Simulation summary

crystal, space group, case, functional, remark, result
Ir2P3RuSc3, "Amm2, no. 38", (010) in-plane biaxial strain of +1%, DFT-PBEsol, -, density of electronic states g(E) within roughly 0.2 eV on either side of the Fermi level 0.508 states/eV per atom; strain energy 3.255 meV per atom; half-trace of the in-plane stress tensor (compression negative) 3.652 GPa
LaNiO3, "Pm-3m, no. 221", -, DFT (r2SCAN), -, density of electronic states g(E) within roughly 0.2 eV on either side of the Fermi level 0.235 states/eV per atom
WMoRuCo, Pmmm, -, TPSS, -, density of electronic states g(E) within roughly 0.2 eV on either side of the Fermi level 0.806 states/eV per atom; mean Fermi speed 5.309 10⁵ m/s
ordered Si0.5Ge0.25Sn0.25, "R3m, no. 160", [1-100] axis strained uniaxially by +2.4%, DFT-PBEsol, -, lowest optical phonon frequency at Γ (imaginary shown as negative) 57.69 cm^-1
MoSi4V, "Cmmm, no. 65", -, DFT-PBEsol, -, lowest optical phonon frequency at Γ (imaginary shown as negative) 196.7 cm^-1
BiSbSeTe2, -, "freestanding sheet, in-plane strain: +2%, biaxial", rSCAN, doubtful, electron affinity 4.90 eV
CeHgSn, "P63mc, no. 186", -, DFT-PBEsol, doubtful, density of electronic states g(E) within roughly 0.2 eV on either side of the Fermi level 2.426 states/eV per atom
ordered Ta0.25Nb0.75N, "Pmm2, no. 25", (001) in-plane biaxial strain of -0.5%, DFT-PBEsol, -, calculated band gap 0.00 eV